crystal	space group	system	theory	remark	electron effective mass [m_e]
tetragonal MgLi$_{2}$GeTe$_{4}$	I-4, No. 82	-	DFT-r2SCAN	doubtful	0.66
Cs2PbZn2S4	C2/m	-0.8% biaxial strain in the (001) plane	DFT-PBEsol	-	0.46
monoclinic C$_{14}$H$_{24}$Si$_{2}$	C2/m, No. 12	P = 1.5 GPa	HISS	doubtful	1.80
CS2	P42/mnm	at 4 GPa	HLE16	-	1.73
hexagonal GaCaAsO	P6$_{3}$mc, No. 186	-	SCAN+rVV10	doubtful	0.14
orthorhombic TaAuAgLiTe$_{4}$	P222, No. 16	-	DFT-r2SCAN	-	0.90
rhombohedral Cd$_{2}$Mg$_{2}$S$_{3}$Se	R3m, No. 160	-	DFT-r2SCAN	-	0.21
trigonal Zn$_{5}$MgSe$_{2}$Te$_{4}$	P3m1, No. 156	+2.4% biaxial strain parallel to (0001)	DFT-r2SCAN	-	0.16
rhombohedral potassium lutetium sulfide	R-3m, No. 166	-	DFT-HSE06	-	0.51
K2AgRhCl6	Fm-3m	-	DFT-PBEsol	-	0.41
NiLi2Mn2O6	R3	-	DFT-r2SCAN	doubtful	4.63
tetragonal AlNi$_{2}$Hf$_{2}$As	I-42d, No. 122	+1% [001] uniaxial strain	DFT-r2SCAN	doubtful	0.53